First-principles data

r2SCAN gives a Ga atom (bonded to 4 O; to 5 O without the defect; 2.40 Å from the defect) at an O vacancy holding one H (charge -1; as H on metal; the missing O was bonded to 2 Ga and 1 Zn; nearest metals Ga at 1.8 Å, Zn at 2.0 Å, Ga at 2.4 Å, Zn at 2.5 Å and Zn at 3.1 Å) in amorphous 1:3:6 indium-gallium-zinc oxide (remark: not checked against measurements; a learned potential made the glass; it may ionize in a larger cell; metals trap two of the electrons, and in HSE06 such forms are almost never as stable as charge +1; without the cell's charged background, about 0.2 eV higher per unit of positive charge; with the core hole its sign may differ) an initial-state Ga 1s binding energy relative to the average for gallium in the defect-free film of 0.01 eV and a Ga 1s binding energy shift in the initial-state approximation, relative to the same atom without the defect of 0.04 eV.